{"compound": "PrSi", "space_group": "Pnma", "method": "r²SCAN", "absorptive part ε2 of the interband dielectric function averaged from 800 to 2500 nm": 18}
{"compound": "Ba2Zn3GaGe4", "space_group": "P-4m2", "method": "r²SCAN", "absorptive part ε2 of the interband dielectric function averaged from 800 to 2500 nm": 17}
{"compound": "Zr₄InC₂Se", "space_group": "P6̄m2, No. 187", "method": "r²SCAN", "absorptive part ε2 of the interband dielectric function averaged from 800 to 2500 nm": 30}
{"compound": "Ag₆ZnAl", "space_group": "P4/mmm, No. 123", "method": "r²SCAN", "absorptive part ε2 of the interband dielectric function averaged from 800 to 2500 nm": 21}
{"compound": "Sr₃InP", "space_group": "C2/m, No. 12", "method": "r2SCAN+rVV10", "absorptive part ε2 of the interband dielectric function averaged from 800 to 2500 nm": 9.3}
{"compound": "VW₂Al", "space_group": "P4₂/mmc, No. 131", "method": "r²SCAN", "absorptive part ε2 of the interband dielectric function averaged from 800 to 2500 nm": 51}
{"compound": "ScNi₂P₂", "space_group": "P4/nmm, No. 129", "method": "r²SCAN", "absorptive part ε2 of the interband dielectric function averaged from 800 to 2500 nm": 35}
{"compound": "CaRuIrP₂", "space_group": "P3₂21, No. 154", "method": "r²SCAN", "absorptive part ε2 of the interband dielectric function averaged from 800 to 2500 nm": 19}
{"compound": "Sr₂Cu₄AgSb₃", "space_group": "P4̄m2, No. 115", "method": "r²SCAN", "absorptive part ε2 of the interband dielectric function averaged from 800 to 2500 nm": 15}
{"compound": "Ti₃Ni₃Pt₂", "space_group": "Pmmm, No. 47", "method": "r²SCAN", "absorptive part ε2 of the interband dielectric function averaged from 800 to 2500 nm": 41}
{"compound": "Pd3AuSn2", "space_group": "P-3m1", "method": "r²SCAN", "absorptive part ε2 of the interband dielectric function averaged from 800 to 2500 nm": 28}
{"compound": "Ca2IrSi3", "space_group": "Fmmm", "method": "r²SCAN", "absorptive part ε2 of the interband dielectric function averaged from 800 to 2500 nm": 29}
{"compound": "FeNi₂Rh", "space_group": "I4/mmm, No. 139", "method": "r²SCAN", "absorptive part ε2 of the interband dielectric function averaged from 800 to 2500 nm": 42}
{"compound": "TaNb₄Se₂S₂", "space_group": "C2/m, No. 12", "method": "r²SCAN", "absorptive part ε2 of the interband dielectric function averaged from 800 to 2500 nm": 37}
{"compound": "PdGeSb", "space_group": "P2₁/c, No. 14", "method": "r²SCAN", "absorptive part ε2 of the interband dielectric function averaged from 800 to 2500 nm": 35}
{"compound": "TiNbMn", "space_group": "I4mm, No. 107", "method": "r²SCAN", "absorptive part ε2 of the interband dielectric function averaged from 800 to 2500 nm": 34}